Computed values

| crystal | space group | method | result |
|---|---|---|---|
| ScMg | Pmmn | r²SCAN | n(Sc 3d) per atom summed over filled states 2.0; barycentre of the filled part of the Sc 3d band referenced to the Fermi energy -0.83 eV |
| Cs2Au2Se3 | C2/c | r2SCAN+rVV10 | n(Cs 5p) per atom summed over filled states 6.0; normalized first moment of the occupied Cs 5p projected density of states about the VBM -8.29 eV; n(Au 5d) per atom summed over filled states 9.6; normalized first moment of the occupied Au 5d projected density of states about the VBM -3.16 eV; n(Se 4p) per atom summed over filled states 4.6; normalized first moment of the occupied Se 4p projected density of states about the VBM -2.25 eV |
| AuCr2Te4 | Fd-3m | r2SCAN+rVV10 | n(Te 5p) per atom summed over filled states 4.4; barycentre of the filled part of the Te 5p band referenced to the Fermi energy -2.88 eV |
| C4H4Br4O4Pb3 | Pbcn | r2SCAN+rVV10 | n(C 2p) per atom summed over filled states 2.4; normalized first moment of the occupied C 2p projected density of states about the VBM -5.25 eV; n(O 2p) per atom summed over filled states 4.7; normalized first moment of the occupied O 2p projected density of states about the VBM -3.42 eV; n(Br 4p) per atom summed over filled states 5.4; normalized first moment of the occupied Br 4p projected density of states about the VBM -1.35 eV |
| Rb3Ag2PbCl9 | P-3m1 | r2SCAN+rVV10 | n(Pb 6p) per atom summed over filled states 1.5; n(Cl 3p) per atom summed over filled states 5.6; barycentre of the filled part of the Cl 3p band referenced to the Fermi energy -2.64 eV |
| Ba3Fe2Sn7 | Cmmm | r²SCAN | n(Ba 5p) per atom summed over filled states 6.0; barycentre of the filled part of the Ba 5p band referenced to the Fermi energy -13.54 eV; n(Fe 3d) per atom summed over filled states 6.7; barycentre of the filled part of the Fe 3d band referenced to the Fermi energy -2.90 eV; n(Sn 5s) per atom summed over filled states 1.6; barycentre of the filled part of the Sn 5s band referenced to the Fermi energy -7.10 eV |
| Ti2Ni2Ga | P4/mbm | r²SCAN | n(Ga 4p) per atom summed over filled states 2.6; barycentre of the filled part of the Ga 4p band referenced to the Fermi energy -3.19 eV |
| NbNi4Ga | C2/m | r²SCAN | n(Nb 4d) per atom summed over filled states 4.4; barycentre of the filled part of the Nb 4d band referenced to the Fermi energy -3.21 eV; n(Ni 3d) per atom summed over filled states 8.8; barycentre of the filled part of the Ni 3d band referenced to the Fermi energy -2.06 eV; n(Ga 4s) per atom summed over filled states 1.2; barycentre of the filled part of the Ga 4s band referenced to the Fermi energy -7.62 eV |
| K2MgRh2O6 | R-3 | r²SCAN | n(K 3p) per atom summed over filled states 5.9; barycentre of the filled part of the K 3p band referenced to the Fermi energy -13.69 eV; n(Rh 4d) per atom summed over filled states 7.0; barycentre of the filled part of the Rh 4d band referenced to the Fermi energy -3.26 eV; n(O 2p) per atom summed over filled states 5.0; barycentre of the filled part of the O 2p band referenced to the Fermi energy -3.58 eV |
| Ta4NbIr5 | P4/mmm | r²SCAN | n(Ta 5d) per atom summed over filled states 3.9; barycentre of the filled part of the Ta 5d band referenced to the Fermi energy -2.97 eV; n(Nb 4d) per atom summed over filled states 4.2; barycentre of the filled part of the Nb 4d band referenced to the Fermi energy -2.66 eV; n(Ir 5d) per atom summed over filled states 7.9; barycentre of the filled part of the Ir 5d band referenced to the Fermi energy -3.38 eV |
| BaDyFe2O5 | Pmma | r2SCAN+U | n(Ba 5p) per atom summed over filled states 5.9; normalized first moment of the occupied Ba 5p projected density of states about the VBM -12.65 eV; n(Dy 5d) per atom summed over filled states 1.2; normalized first moment of the occupied Dy 5d projected density of states about the VBM -4.36 eV; n(Fe 3d) per atom summed over filled states 6.0; normalized first moment of the occupied Fe 3d projected density of states about the VBM -4.84 eV |
| YMgPt2 | P4/mmm | r²SCAN | n(Y 4d) per atom summed over filled states 2.1; barycentre of the filled part of the Y 4d band referenced to the Fermi energy -3.12 eV; n(Pt 5d) per atom summed over filled states 9.2; barycentre of the filled part of the Pt 5d band referenced to the Fermi energy -3.38 eV |
| CdNpVO6 | C2/c | r2SCAN+U | n(Cd 4d) per atom summed over filled states 9.9; normalized first moment of the occupied Cd 4d projected density of states about the VBM -7.56 eV; n(Np 6d) per atom summed over filled states 1.5; normalized first moment of the occupied Np 6d projected density of states about the VBM -3.98 eV; n(Np 5f) per atom summed over filled states 3.8; normalized first moment of the occupied Np 5f projected density of states about the VBM -1.17 eV |
| CoNiGa2 | Cmcm | r²SCAN | n(Co 3d) per atom summed over filled states 8.0; barycentre of the filled part of the Co 3d band referenced to the Fermi energy -2.16 eV; n(Ni 3d) per atom summed over filled states 8.9; barycentre of the filled part of the Ni 3d band referenced to the Fermi energy -2.44 eV; n(Ga 4s) per atom summed over filled states 1.1; barycentre of the filled part of the Ga 4s band referenced to the Fermi energy -7.95 eV |
| C22H34N2Ni2O20 | P-1 | r2SCAN+rVV10 | n(C 2p) per atom summed over filled states 2.5; normalized first moment of the occupied C 2p projected density of states about the VBM -5.54 eV; n(O 2p) per atom summed over filled states 4.9; normalized first moment of the occupied O 2p projected density of states about the VBM -4.05 eV |
| SiC2N6H12F6 | C2/m | r2SCAN+rVV10 | n(Si 3p) per atom summed over filled states 0.6; normalized first moment of the occupied Si 3p projected density of states about the VBM -5.99 eV; n(C 2p) per atom summed over filled states 1.8; normalized first moment of the occupied C 2p projected density of states about the VBM -6.15 eV; n(N 2p) per atom summed over filled states 4.2; normalized first moment of the occupied N 2p projected density of states about the VBM -4.94 eV |